DFT results

* VTi2Sr3N6 (P4/nmm), double counting: fixed, bands: pbesol, kelvin: 600: PBEsol+DMFT at 600 K with a fixed double counting, paramagnetic theoretical paramagnetic-phase band gap from dynamical mean-field theory 0.0 eV, mass enhancement m*/m from DFT+DMFT 3.47, γ per formula unit (DMFT) 31.4 mJ/(mol K²), largest long-lived local moment of the paramagnet along a single axis from dynamical mean-field theory 0.85 Bohr magnetons, highest DMFT-calculated instantaneous local moment along the quantization axis 1.71 Bohr magnetons
* Cu3GaTe4 (I-42m), (110) surface: r2SCAN+rVV10 surface energy γ 0.6 J/m^2
* In3ScO6 (R3): DFT (r2SCAN) theoretical direct band gap 2.89 eV
* BeCuCo (100) (P4/mmm): DFT (PBEsol) surface energy γ 2.4 J/m^2
* TiAu4 (I4/m): DFT (r2SCAN) E_f -0.3 eV/atom
* V5Ga2S8 (P1): DFT (r2SCAN) atomic volume 18 Å³/atom
* La2ZnNiS5 (Pbcm): r2SCAN+rVV10 theoretical direct band gap 0.37 eV
* IrHf3C2 (Cmcm): DFT (r2SCAN) E_f -0.9 eV/atom
* V2OS3 (P-1): r2SCAN+rVV10 theoretical bandgap energy 0.0 eV
* Re2Cr2LiF15 (P6322): r2SCAN+U density ρ 5.16 g/cm3, energy relative to competing phases 13 meV/atom
* ordered Sc0.75Al0.25N (Pmn21): DFT (r2SCAN) theoretical bandgap energy 0.3 eV
* PdNi3Sb3 (C2/c): r2SCAN+rVV10 magnetization M 0.0 μB per atom
* RhSr2Se3F (Pnma): DFT (r2SCAN) density ρ 5.62 g/cm3, energy relative to competing phases 150 meV/atom, crystal binding energy relative to isolated atoms 4.46 eV/atom
* HfMgSe3 (R-3): r2SCAN+rVV10 atomic volume 24 Å³/atom
* inverse perovskite InLu3N: DFT (r2SCAN) modulus of rigidity (G) 79.6 GPa, E 190 GPa
* Bi4Al3Ta3 (I-43d): r2SCAN+rVV10 atomic volume 24 Å³/atom